Calculated properties

- AuBSe2 (space group I-42d, no. 122): HSE calculated smallest direct gap 1.584 eV
- Ba2ZrTiO6 (space group Fm-3m, no. 225): WC calculated smallest direct gap 2.340 eV
- NaAgCdSiTe4 (space group I-4, no. 82): HSE calculated smallest direct gap 1.973 eV
- SrY2F8 (space group C2/m), -0.5% uniaxial strain along [001]: HSE calculated smallest direct gap 9.468 eV
- ordered In0.75Al0.25Sb (space group R3m, no. 160): HSE calculated smallest direct gap 0.681 eV
- InGaZnO4 (space group R3m), +4.5% shear strain between [0001] and [11-20]: evGW0@PBEsol calculated smallest direct gap 3.148 eV; vs measured: unstrained InGaZnO4 (R-3m): band gap = 3.5 eV (single crystal)
- InGa2N3 (space group I-4m2, no. 119): r²SCAN calculated smallest direct gap 1.019 eV
- BeHgZnSe3 (space group Imm2): HSE12s calculated smallest direct gap 1.754 eV
- Pd3PtAg2S6 (space group P-3m1): r2SCAN+SOC calculated smallest direct gap 0.794 eV
- ScAs3Se6 (space group R3m, no. 160): r2SCAN0 calculated smallest direct gap 1.830 eV
- MgCdSi2As4 (space group I-4), +2.4% uniaxial strain along [110], other dimensions held: r2SCAN+D3(BJ) calculated smallest direct gap 1.424 eV
- SrGeN2 (space group I-42d, no. 122): HSE calculated smallest direct gap 3.990 eV
- Al2B3N5 (space group Imm2, no. 44), biaxially strained by -2% in the (001) plane: TM calculated smallest direct gap 3.301 eV
- BeCd4Se5 (space group I-4): DD-r2SCANH calculated smallest direct gap 2.331 eV
- Al2BAs3 (space group Imm2, no. 44), biaxially strained by +1% in the (100) plane: PBEsol+D3 calculated smallest direct gap 0.829 eV
- AgCuIn2Te4 (space group I-4): PBE0 calculated smallest direct gap 1.608 eV